Simulation summary

PbSnO2 (P4mm), -2% uniaxial strain along [001] / PBE+D3 / average electron effective mass 0.26 m_e
Pb3ZrTi2O9 (Pm, no. 6), -1.5% uniaxial strain along [010], other dimensions held / PBE (remark: doubtful) / average electron effective mass 0.93 m_e
defect chalcopyrite cadmium gallium telluride / PBEsol (remark: doubtful) / average electron effective mass 0.11 m_e
aurous bromide (AuBr) (I41/amd, no. 141), at 2 GPa / PBE (remark: doubtful: the result may have an error that comes from the set-up or the analysis) / average electron effective mass 0.30 m_e
WMoSSe3 (Pmn21, no. 31) / GFN1-xTB (tight binding) / average electron effective mass 0.82 m_e
Cd6TeS2Se3 (C2, no. 5) / PBEsol / average electron effective mass 0.06 m_e
γ-trisilicon tetranitride, +1.6% biaxial strain in the (110) plane / PBEsol / average electron effective mass 0.38 m_e; vs expt.: Si3N4 (amorphous): electron mass = 0.5 m_e (film, approximate value)
CdHgZnTe3 (Imm2, no. 44) / PBEsol (remark: doubtful: the gap is so narrow that the bands may be inverted) / average electron effective mass 0.03 m_e
α-caesium lead triiodide (Pm-3m, no. 221) / WC / average electron effective mass 0.16 m_e
Ba2Sb2O5 (P21/c, no. 14), +1% biaxial strain in the (001) plane / r2SCAN / average electron effective mass 0.56 m_e
lanthanum orthotantalate (LaTaO4) (P2/c, no. 13) / PBE (remark: doubtful: the k-points may have missed a band edge, or a crossing of bands) / average electron effective mass 1.83 m_e
Cs2Ge2Cl5Br (Cmmm, no. 65) / LDA / average electron effective mass 0.10 m_e